Formula; Space group; Case; Theory; Remark; Result
Sc4CdZnO8; F-43m; neutral O vacancy (next to 3 Sc and 1 Zn), 28-atom cell, from the pure elements; WC; doubtful: it includes the strain energy of another functional's geometry; formation energy 5.92 eV
YPd4Au3; #51; platinum incorporated on the gold sublattice (PtAu) (site 2 of 3), 1/12 substitution; r2SCAN; -; density of states within about 0.4 eV of the Fermi level 0.342 states/eV per atom
Ta4WC5(100) surface; #12; 18.0 Å thick film; HSE06; -; work function 4.22 eV
Cu2HgSnSe4; Pmn21; Bi substituting for Sn, 1 in 4; PBEsol; -; "lattice constant a 8.193 Å; lattice constant b 7.047 Å; lattice constant c 6.759 Å; mean distance from the doped site to its 4 nearest neighbours 2.793 Å; change in volume per atom 1.133 %"
Mg2Sc6N; Fm-3m; -; r2SCAN; -; formation energy -0.50 eV/atom
Zr2Se3Te; #9; -; rev-vdW-DF2; -; formation energy -1.23 eV/atom
Co3NiAg2Al6; #107; -; r2SCAN; -; bulk modulus 142 GPa
Sn3Ge2; #8; indium incorporated on the tin sublattice (InSn) (site 6 of 6), 1/18 substitution; PET-MAD-S 1.6 (machine-learned potential); -; substitution energy -0.17 eV
KGaSe2; #15; -; SCAN+rVV10; -; formation energy -1.03 eV/atom
Ba2Au; #140; -; r²SCAN+SOC; -; density of states within about 0.4 eV of the Fermi level 0.916 states/eV per atom
VHfTaO6; #102; -; CHGNet 0.3.0 (machine-learned potential); -; volume 11.9 Å³/atom
Co2AuCu3Sn6(11-20) surface; #149; 7.0 Å thick film; HSE06; -; work function 4.26 eV